DFT results

Task: estimate the vdW-DF-cx result for Na3TaS4 in No. 121.
Answer: effective mass of electrons 1.12 m_0

Q: What does DFT-PBEsol give for FrRb2I2Br in No. 8?
A: The volume per atom is 48.7 Å3/atom.

Q: What does optB88-vdW give for HfTiTe4 in No. 10?
A: The volume per atom is 30.1 Å3/atom.

Q: What does DFT-HSE06 give for RaTe2 in No. 15?
A: The calculated band gap is 1.08 eV.